{"compound": "hydroxylated α-cristobalite SiO₂(101) (single silanols, 4.9 OH/nm²)", "system": "band of the Si-O stretch of OH bonded to Hf and Si (one mode per cell) at the reacting site after the step O-HfCl3* + iPrOH → O-HfCl2(OiPr)* + HCl (earlier: HfCl4 binds at O-H and loses Cl as HCl), 1.6 nm² supercell", "method": "rev-vdW-DF2", "remark": "not checked against measurements; the product may have lower forms", "infrared intensity per cell for polarization perpendicular to the surface [km/mol]": 47}